DFT results

intermetallic Au3Sn3Bi [R-3] by r2SCAN+SOC => volume 27 Å³ per atom
Mn3SnC (manganese tin carbide) [Cmcm] by DFT (PBEsol) => volume 12 Å³ per atom
intermetallic ScAu8Ag2, (100)-oriented film, thickness ≈ 14 Å, indices referred to the ordered cell, Li substituted for the outermost Ag by r2SCAN meta-GGA (remark: doubtful) => density of states within about 0.2 eV of the Fermi level 0.239 states/eV per atom
MgHf4S8 [C2/m], neutral Mg-on-Hf antisite (site 1 of 2), 26-atom cell by mTASK => density of states within about 0.4 eV of the Fermi level 0.265 states/eV per atom
ClCs3F2 [P-3m1] by r2SCAN meta-GGA => volume 32 Å³ per atom
Sr2NiCuAs2 [P-6m2] by HSE06 hybrid DFT (remark: doubtful) => density of states within about 0.4 eV of the Fermi level 0.227 states/eV per atom
intermetallic MoPd2 [R-3m], (0001) slab, t_film = 13.5 Å by rVV10 => surface energy 1.4 J/m²
intermetallic Ir4Co [I4/m], (110) slab, t_film = 4.2 Å by r2SCAN meta-GGA (remark: doubtful: it includes the strain energy of another functional's geometry) => surface energy 3.2 J/m²
CsRbHgTe (cesium rubidium mercury telluride) [F-43m], As on the Te site, 1 of 8 replaced by r2SCAN meta-GGA => net spin moment of the cell 1 μB
Ta2Pd18In3Ga [I4/mmm] by MACE-MPA-0 (machine-learned potential) => shear modulus (Hill average) 66.81 GPa, Young's modulus (Hill average) 176.1 GPa, elastic constant C11 265.1 GPa, elastic constant C12 93.34 GPa, elastic constant C13 128.6 GPa, elastic constant C33 220.3 GPa
intermetallic Pt4Cu3 [R3], Pd on the Pt site (site 1 of 2), 1 of 16 replaced by WC => density of states within about 0.4 eV of the Fermi level 0.816 states/eV per atom
CaCoNiSi2 [I-4m2] by r2SCAN meta-GGA => lattice constant a 3.889 Å, lattice constant c 9.845 Å
Al3In5PSb7 [Pm], neutral In vacancy (site 5 of 5), 32-atom supercell by HSE06 hybrid DFT => computed widest gap near the Fermi level 0.306 eV, computed gap between filled and empty levels 0.000 eV
intermetallic VIr3In2 [P4/mmm], (101) slab, t_film = 11.2 Å by r2SCAN meta-GGA => density of states within about 0.2 eV of the Fermi level 0.579 states/eV per atom
AsC2GaTi4 [P-6m2], (11-20) slab, t_film = 4.6 Å by r2SCAN meta-GGA => density of states within about 0.2 eV of the Fermi level 0.555 states/eV per atom
Y2Ge3 (yttrium germanide) [Immm] by HSE06 hybrid DFT => density of states within about 0.2 eV of the Fermi level 0.290 states/eV per atom
intermetallic TiNb, (110)-oriented film, thickness: approx. 14 Å by r2SCAN meta-GGA => density of states within about 0.2 eV of the Fermi level 1.661 states/eV per atom
intermetallic WMnPd14 [P4/mmm], neutral W antisite on the Pd site (site 3 of 5), 32-atom cell, chemical potentials of the pure elements by r2SCAN meta-GGA => defect formation energy -0.1 eV
LaPtAlO6 (lanthanum platinum aluminum oxide) [P312], neutral Al interstitial, 27-atom cell, chemical potentials of the pure elements by r2SCAN meta-GGA => defect formation energy -8.8 eV
Al2PSb [Cm], As substituting for Sb (site 1 of 3), 16.7% As by HSE06 hybrid DFT => computed widest gap near the Fermi level 1.425 eV, computed gap between filled and empty levels 1.425 eV
WIr2Al [P4/mmm] by SCAN+rVV10 => density of states within about 0.2 eV of the Fermi level 0.199 states/eV per atom, mean Fermi velocity 9.488 10⁵ m/s
TaMo2N3 (tantalum molybdenum nitride) [P-31m], neutral Mo vacancy (site 1 of 3), 36-atom supercell by vdW-DF-C09 (remark: doubtful: the average over energy may be far from the value at the Fermi level itself, and can even change the other way) => density of states within about 0.4 eV of the Fermi level 0.360 states/eV per atom
RhNiSi2 (rhodium nickel silicide) [P4mm] by HSE06 hybrid DFT => energy of formation -0.7 eV per atom
Sc2InN3 (scandium indium nitride) [I4/mmm] by DFT (PBEsol) => shear modulus (Hill average) 132.1 GPa, Young's modulus (Hill average) 324.6 GPa, elastic constant C11 399.5 GPa, elastic constant C12 84.67 GPa, elastic constant C13 122.8 GPa, elastic constant C33 336.5 GPa